{"formula": "Mg6S5Te", "sg": "P3m1", "xc": "PBEsol", "formation energy from the elements [eV/atom]": -1.28}
{"formula": "V₂Cr₂O₇", "sg": "Ima2", "xc": "PBE+U", "formation energy from the elements [eV/atom]": -2.13}
{"formula": "TaFeBa₂O₆", "sg": "P4/mmm", "xc": "LDA", "formation energy from the elements [eV/atom]": -2.91}
{"formula": "Ge₆SSe₅", "sg": "P2/m", "xc": "PBE", "formation energy from the elements [eV/atom]": -0.21}
{"formula": "Hf3Zr4C2N5", "sg": "I4mm", "xc": "PBEsol", "formation energy from the elements [eV/atom]": -1.71}
{"formula": "vacancy-ordered double perovskite WCs₂Cl₆", "xc": "LDA", "remark": "doubtful: it includes the strain energy of another functional's geometry", "formation energy from the elements [eV/atom]": -1.61, "measured": "formation enthalpy = -1446 kJ/mol (298 K, combustion calorimetry)"}
{"formula": "Sc2GaAlN4", "sg": "R3m", "xc": "PBE", "formation energy from the elements [eV/atom]": -1.20}
{"formula": "AlInN2", "sg": "R-3m", "xc": "PBE", "formation energy from the elements [eV/atom]": -0.30}
{"formula": "AgZr", "sg": "R-3m", "xc": "PET-OMat-S (machine-learned potential)", "formation energy from the elements [eV/atom]": 0.06}
{"formula": "RuTiLa₂O₆", "sg": "P4/mmm", "xc": "PBEsol", "remark": "doubtful: it includes the strain energy of another functional's geometry", "formation energy from the elements [eV/atom]": -2.73}
{"formula": "PbAl2SnO6", "sg": "P4/mmm", "xc": "r2SCAN", "formation energy from the elements [eV/atom]": -2.03}
{"formula": "CdMn₃O₆", "sg": "Cmmm", "xc": "PBE+U", "formation energy from the elements [eV/atom]": -1.76}
{"formula": "Ce2HfO6", "sg": "P-3m1", "xc": "PBE", "remark": "doubtful: it includes the strain energy of another functional's geometry", "formation energy from the elements [eV/atom]": -3.37}
{"formula": "H₂HgSnO₄", "sg": "Pmc2₁", "xc": "r2SCAN", "formation energy from the elements [eV/atom]": -1.14}
{"formula": "SnSb₂Te₄", "sg": "I-4m2", "xc": "MACE-MPA-0 (machine-learned potential)", "formation energy from the elements [eV/atom]": -0.11, "measured": "SnSb2Te4 (R-3m): formation enthalpy = -140.4 kJ/mol (298 K, EMF)"}
{"formula": "ordered In₀.₅Al₁.₅O₃", "sg": "R3", "xc": "LDA", "remark": "doubtful: it includes the strain energy of another functional's geometry", "formation energy from the elements [eV/atom]": -3.08}
{"formula": "Ga2NP", "sg": "P-6m2", "xc": "PBE+D4", "remark": "doubtful: it includes the strain energy of another functional's geometry", "formation energy from the elements [eV/atom]": 0.39}
{"formula": "FeTe", "sg": "P6₃/mmc", "xc": "PET-OMat-S (machine-learned potential)", "formation energy from the elements [eV/atom]": 0.18}
{"formula": "AlGa₂SbAs₂", "sg": "I-4m2", "xc": "TPSS", "formation energy from the elements [eV/atom]": -0.29}
{"formula": "Ti₂ZrHfO₈", "sg": "Pmm2", "xc": "r2SCAN", "remark": "doubtful: it includes the strain energy of another functional's geometry", "formation energy from the elements [eV/atom]": -3.42}
{"formula": "AsSbSeTe₂", "sg": "Imm2", "xc": "PET-MAD-S 1.6 (machine-learned potential)", "formation energy from the elements [eV/atom]": 0.09}
{"formula": "InGa₅As₆", "sg": "P3m1", "xc": "LDA", "remark": "doubtful: it includes the strain energy of another functional's geometry", "formation energy from the elements [eV/atom]": -0.30}
{"formula": "Ni₃Co₃Mg₂C₂", "sg": "P-4m2", "xc": "MACE-MPA-0 (machine-learned potential)", "formation energy from the elements [eV/atom]": -0.10}
{"formula": "SrN₂", "sg": "I4/mmm", "xc": "PBEsol+D3(BJ)", "formation energy from the elements [eV/atom]": -0.73}